DFT results

PbGe7 (space group P3m1, no. 156), under 4 GPa by PET-OMAD-S (machine-learned potential) -> volume 23.4 Å³ per atom
SbNbS4 (space group P-6m2) by PBE+D3(BJ) -> volume 20.1 Å³ per atom
CoPd3 (space group P4/mmm, no. 123), under 16 GPa by SevenNet-l3i5 (machine-learned potential) -> volume 13.2 Å³ per atom
AgGaSeTe (space group I212121) by GGA-PBEsol -> volume 27.0 Å³ per atom